DFT results

Q: What does r2SCAN give for Pb4GeS5 (space group No. 79) (-2.4% biaxial strain in the (001) plane, other dimensions held)?
A: The absorption edge at α = 10 μm⁻¹ is 1.648 eV, the reflectance at 589 nm is 45.35 %, the real part of the complex refractive index at 589 nm is 4.821, the Im(ñ) at 589 nm is 1.184, the real part of the complex refractive index at 193 nm is 1.075 and the Im(ñ) at 193 nm is 1.880.

Task: estimate the WC result for MnGaGe (space group P4/nmm) (+1.2% biaxial strain in the (001) plane).
Answer: V/N 14.9 Å³ per atom